First-principles data

Crystal, Symmetry, Case, Method, Remark, Result
BaSrGe3, C2/c, "Sn substituting for Ge (site 2 of 3), 1 in 18", DFT-r2SCAN, -, cell parameter a 4.919 Å; unit cell dimension b 28.07 Å; c-axis lattice parameter 4.215 Å; average nearest-neighbor distance at the 3-coordinate dopant site 2.760 Å; atomic volume change ΔΩ/Ω0 1.561 %
ZrV15C8S8, "P3m1, trigonal", -, DFT-r2SCAN, -, cell parameter a 6.302 Å; c-axis lattice parameter 10.74 Å
indium iron phosphide (In15FeP16), "I-43m, cubic", -, DFT-HSE06, -, cell parameter a 11.75 Å
HfNb2N3, P-6m2, -, DFT-r2SCAN, -, cell parameter a 3.016 Å; c-axis lattice parameter 16.68 Å
platinum nickel silicide (Pt6Ni5Si), "C2/m, monoclinic", "Fe replacing Ni (site 3 of 3), 1 in 15", DFT-r2SCAN, -, cell parameter a 3.882 Å; unit cell dimension b 11.64 Å; c-axis lattice parameter 7.039 Å; average nearest-neighbor distance at the 12-coordinate dopant site 2.650 Å
RhAsP, "P21/c, monoclinic", -, DFT-r2SCAN, -, cell parameter a 5.941 Å; unit cell dimension b 5.948 Å; c-axis lattice parameter 5.997 Å; ρ_calc 7.099 g/cm³; average distance from each atom to its closest neighbor 2.332 Å; lattice angle β of the conventional cell 112.8 °
Ir2AuZn4, Cmmm, "Al substituting for Zn (11-fold site), 1 in 16", DFT-r2SCAN, -, cell parameter a 5.895 Å; unit cell dimension b 8.558 Å; c-axis lattice parameter 4.261 Å; average nearest-neighbor distance at the 11-coordinate dopant site 2.765 Å; atomic volume change ΔΩ/Ω0 0.104 %
Cd4ZnS4Se, Imm2, "In substituting for Cd (site 4 of 4), 1 in 12", DFT-r2SCAN, -, cell parameter a 4.120 Å; unit cell dimension b 4.124 Å; c-axis lattice parameter 29.50 Å; average nearest-neighbor distance at the 4-coordinate dopant site 2.554 Å; atomic volume change ΔΩ/Ω0 1.233 %
hafnium molybdenum nitride (HfMoN), "P4/nmm, tetragonal", -, DFT-r2SCAN, -, cell parameter a 3.178 Å; c-axis lattice parameter 7.808 Å; ρ_calc 12.15 g/cm³; average distance from each atom to its closest neighbor 2.233 Å; mean bond length at the Hf site for 5-fold coordination 2.257 Å
Y6Co2Zn intermetallic, "Immm, orthorhombic", "Mn replacing Co (9-fold site), 1 in 8", DFT-r2SCAN, doubtful, cell parameter a 9.319 Å; unit cell dimension b 9.676 Å; c-axis lattice parameter 9.980 Å; mean dopant–nearest-neighbour distance 2.215 Å; atomic volume change ΔΩ/Ω0 2.690 %
Ba2SrWO6, C2/m, "Se substituting for O (5-fold site), 1 in 24", DFT-HSE06, -, cell parameter a 10.55 Å; unit cell dimension b 6.021 Å; c-axis lattice parameter 6.145 Å; mean dopant–nearest-neighbour distance 2.597 Å; atomic volume change ΔΩ/Ω0 4.407 %
In3P2As, "Pm, monoclinic", -, DFT-r2SCAN, -, cell parameter a 7.314 Å; unit cell dimension b 4.225 Å; c-axis lattice parameter 10.34 Å
La8As5P, I-4, -, DFT-r2SCAN, -, cell parameter a 9.179 Å; c-axis lattice parameter 9.231 Å
HfIrAl5 intermetallic, "P4/mmm, tetragonal", "Nb replacing Hf, 1 in 4", DFT-r2SCAN, -, cell parameter a 4.174 Å; c-axis lattice parameter 6.690 Å; average nearest-neighbor distance at the 12-coordinate dopant site 2.887 Å; atomic volume change ΔΩ/Ω0 -0.839 %
CuHfNS, "R-3m, rhombohedral", "Cl replacing S, 1 in 8", DFT-r2SCAN, -, cell parameter a 3.648 Å; c-axis lattice parameter 29.84 Å; average nearest-neighbor distance at the 4-coordinate dopant site 2.784 Å; atomic volume change ΔΩ/Ω0 2.272 %
FeCo7Pt8 intermetallic, "C2/m, monoclinic", "Ni replacing Pt (site 4 of 4), 1 in 24", DFT-PBEsol, -, cell parameter a 8.247 Å; unit cell dimension b 3.756 Å; c-axis lattice parameter 13.42 Å; average nearest-neighbor distance at the 12-coordinate dopant site 2.581 Å; atomic volume change ΔΩ/Ω0 -0.772 %